DFT results

| formula | symmetry | case | method | remark | CQ(⁹¹Zr) [MHz] | N↑ − N↓ in the atom's Voronoi cell [electrons] |
|---|---|---|---|---|---|---|
| ordered Hf0.5Zr0.5O2 | No. 7 | Al-Y pair (Al(Hf)–Y(Hf)), polar orthorhombic phase, Hf and Zr in alternate (001) planes, charge -1, spin 1/2, about C1 symmetry, nucleus: Zr with 7 O at 2.02 to 2.33 Å, 2.33 Å from the atom with the most spin | r2SCAN on HSE06 geometries | this charge is never the stable one | -41.1 | -0.007 |
| monoclinic ZrO2 | P21/c | F on O's site next to Y on Zr's site, charge +1, spin 1/2, on the O site with 3 Zr at a mean 2.09 Å, about C1 symmetry, nucleus: Zr with 7 O at 2.07 to 2.19 Å, 2.16 Å from the atom with the most spin | PBEsol on HSE06 geometries | - | -15.9 | -0.014 |
| polar orthorhombic HfO2 | No. 29 | Si-Zr pair (Si(Hf)–Zr(Hf)), charge +1, spin 1/2, about C1 symmetry, nucleus: Zr with 7 O at 2.00 to 2.71 Å, part of the defect, 2.71 Å from the atom with the most spin | DD-PBE0 on HSE06 geometries | the electron may be partly the host's own | -49.9 | -0.002 |